We ran HSE on Gd on Al's site in Ga3AlP4 (P-43m) (an ordered alloy) and found that its only stable charge state q is 0.00 e.